First-principles data

A 2D form of PtSe2 was studied in LAK, where its orientationally averaged effective hole mass (harmonic average) equals 2.774 m0.